Calculated properties

| Formula | Space group | Functional | Result |
|---|---|---|---|
| WKRbS4 | P2_1/m, no. 11 | r2SCAN+rVV10 | rubidium 4p occupation number per atom 6.0; occupied Rb 4p band centre relative to the VBM -9.95 eV; potassium 3p occupation number per atom 6.0; occupied K 3p band centre relative to the VBM -12.78 eV; tungsten 5d occupation number per atom 4.6; sulfur 3p occupation number per atom 4.7 |
| Ir2UGe2 | P4/nmm, no. 129 | r2SCAN | germanium 4s occupation number per atom 1.3; centre of gravity of the occupied Ge 4s states with respect to the Fermi energy -9.60 eV; germanium 4p occupation number per atom 2.7; centre of gravity of the occupied Ge 4p states with respect to the Fermi energy -4.12 eV |
| zirconium phosphite | P-3, no. 147 | r2SCAN+rVV10 | oxygen 2p occupation number per atom 5.0; occupied O 2p band centre relative to the VBM -2.61 eV |
| InZr3N | C2/m, no. 12 | r2SCAN | zirconium 4d occupation number per atom 2.8; centre of gravity of the occupied Zr 4d states with respect to the Fermi energy -2.05 eV; indium 5s occupation number per atom 1.1; centre of gravity of the occupied In 5s states with respect to the Fermi energy -6.05 eV; indium 5p occupation number per atom 2.4; centre of gravity of the occupied In 5p states with respect to the Fermi energy -2.34 eV |
| (C6H12N10)Cl2 | P-1 | r2SCAN+rVV10 | carbon 2p occupation number per atom 2.3; occupied C 2p band centre relative to the VBM -6.03 eV; hydrogen 1s occupation number per atom 0.5; occupied H 1s band centre relative to the VBM -7.57 eV; nitrogen 2p occupation number per atom 3.6; occupied N 2p band centre relative to the VBM -5.71 eV |
| Gd6WO12 | R-3 | r2SCAN | gadolinium 5d occupation number per atom 1.2; occupied Gd 5d band centre relative to the VBM -2.37 eV; gadolinium 4f occupation number per atom 7.1; occupied Gd 4f band centre relative to the VBM -2.07 eV; tungsten 5d occupation number per atom 3.0; occupied W 5d band centre relative to the VBM -4.48 eV |
| VRbBr3 | P6_3/mmc, no. 194 | r2SCAN+U+rVV10 | rubidium 4p occupation number per atom 6.0; occupied Rb 4p band centre relative to the VBM -10.80 eV; vanadium 3d occupation number per atom 3.7; occupied V 3d band centre relative to the VBM -0.91 eV; bromine 4p occupation number per atom 5.6; occupied Br 4p band centre relative to the VBM -2.95 eV |
| W2FeMgN4 | P2_1/m, no. 11 | r2SCAN | iron 3d occupation number per atom 6.3; centre of gravity of the occupied Fe 3d states with respect to the Fermi energy -3.31 eV; tungsten 5d occupation number per atom 4.0; centre of gravity of the occupied W 5d states with respect to the Fermi energy -4.41 eV; nitrogen 2p occupation number per atom 4.3; centre of gravity of the occupied N 2p states with respect to the Fermi energy -5.06 eV |
| VNb5 | Cmmm, no. 65 | r2SCAN | niobium 4d occupation number per atom 4.3; centre of gravity of the occupied Nb 4d states with respect to the Fermi energy -1.71 eV; vanadium 3d occupation number per atom 3.8; centre of gravity of the occupied V 3d states with respect to the Fermi energy -1.49 eV |
| Sn2Pb4Sb2O13 | Imm2, no. 44 | r2SCAN | tin 5p occupation number per atom 0.9; occupied Sn 5p band centre relative to the VBM -4.06 eV; antimony 5s occupation number per atom 0.7; occupied Sb 5s band centre relative to the VBM -8.35 eV; antimony 5p occupation number per atom 1.1; occupied Sb 5p band centre relative to the VBM -4.87 eV |
| YbRbS2 | R-3m, no. 166 | r2SCAN+rVV10 | rubidium 4p occupation number per atom 6.0; centre of gravity of the occupied Rb 4p states with respect to the Fermi energy -10.45 eV; ytterbium 5d occupation number per atom 2.0; ytterbium 4f occupation number per atom 13.2; centre of gravity of the occupied Yb 4f states with respect to the Fermi energy -1.76 eV; sulfur 3p occupation number per atom 4.8 |
| Zn2CuK3F9 | C2/m, no. 12 | r2SCAN+U | potassium 3p occupation number per atom 6.0; occupied K 3p band centre relative to the VBM -11.17 eV; copper 3d occupation number per atom 9.1; occupied Cu 3d band centre relative to the VBM -3.35 eV; zinc 3d occupation number per atom 10; occupied Zn 3d band centre relative to the VBM -3.74 eV |
| NiCo3 | Pmmn, no. 59 | r2SCAN | cobalt 3d occupation number per atom 7.8; centre of gravity of the occupied Co 3d states with respect to the Fermi energy -2.77 eV; nickel 3d occupation number per atom 8.8; centre of gravity of the occupied Ni 3d states with respect to the Fermi energy -2.31 eV |
| Au3GeBi | Imma, no. 74 | r2SCAN | gold 5d occupation number per atom 9.7; centre of gravity of the occupied Au 5d states with respect to the Fermi energy -4.70 eV; germanium 4s occupation number per atom 1.6; centre of gravity of the occupied Ge 4s states with respect to the Fermi energy -8.83 eV; germanium 4p occupation number per atom 2.9; centre of gravity of the occupied Ge 4p states with respect to the Fermi energy -3.68 eV |
| GaIn2LaI6 | R3, no. 146 | r2SCAN+rVV10 | lanthanum 5d occupation number per atom 1.7; lanthanum 4f occupation number per atom 0.2; occupied La 4f band centre relative to the VBM -1.50 eV; indium 5s occupation number per atom 2.0; occupied In 5s band centre relative to the VBM -2.78 eV; indium 5p occupation number per atom 0.9 |
| Cs4HI2Br | P2/m, no. 10 | r2SCAN+rVV10 | cesium 5p occupation number per atom 6.0; occupied Cs 5p band centre relative to the VBM -8.14 eV; hydrogen 1s occupation number per atom 1.6; occupied H 1s band centre relative to the VBM -0.08 eV; iodine 5p occupation number per atom 5.7; occupied I 5p band centre relative to the VBM -1.58 eV |
| SrY2InO | P4/mmm | r2SCAN | oxygen 2p occupation number per atom 5.0; centre of gravity of the occupied O 2p states with respect to the Fermi energy -6.02 eV |
| Al5Ni4Y2 | Fmmm, no. 69 | r2SCAN | yttrium 4d occupation number per atom 2.1; centre of gravity of the occupied Y 4d states with respect to the Fermi energy -2.24 eV; nickel 3d occupation number per atom 8.9; centre of gravity of the occupied Ni 3d states with respect to the Fermi energy -2.01 eV; aluminum 3p occupation number per atom 2.4; centre of gravity of the occupied Al 3p states with respect to the Fermi energy -3.33 eV |
| Sr2Li2AsP | P-6m2, no. 187 | r2SCAN | arsenic 4s occupation number per atom 1.7; occupied As 4s band centre relative to the VBM -9.46 eV; arsenic 4p occupation number per atom 5.0; occupied As 4p band centre relative to the VBM -1.34 eV; phosphorus 3p occupation number per atom 4.9; occupied P 3p band centre relative to the VBM -1.42 eV |
| Ba3AsBr2 | Immm, no. 71 | r2SCAN+rVV10 | barium 5p occupation number per atom 5.9; centre of gravity of the occupied Ba 5p states with respect to the Fermi energy -14.83 eV; arsenic 4s occupation number per atom 1.8; centre of gravity of the occupied As 4s states with respect to the Fermi energy -10.13 eV; arsenic 4p occupation number per atom 5.0; centre of gravity of the occupied As 4p states with respect to the Fermi energy -2.23 eV |
| UTlK2Br6 | C2/m, no. 12 | r2SCAN+U | uranium 5f occupation number per atom 3.2; occupied U 5f band centre relative to the VBM -0.19 eV; bromine 4p occupation number per atom 5.5; occupied Br 4p band centre relative to the VBM -3.36 eV |
| chalcopyrite zinc germanium nitride | - | r2SCAN | nitrogen 2p occupation number per atom 4.5; occupied N 2p band centre relative to the VBM -3.23 eV |
| Y2Pt6P | R-3m | r2SCAN | yttrium 4d occupation number per atom 2.0; centre of gravity of the occupied Y 4d states with respect to the Fermi energy -3.51 eV; platinum 5d occupation number per atom 8.9; centre of gravity of the occupied Pt 5d states with respect to the Fermi energy -3.76 eV; phosphorus 3p occupation number per atom 3.4; centre of gravity of the occupied P 3p states with respect to the Fermi energy -6.25 eV |
| calcium nitride | C2/m, no. 12 | r2SCAN | nitrogen 2p occupation number per atom 4.9; occupied N 2p band centre relative to the VBM -0.86 eV |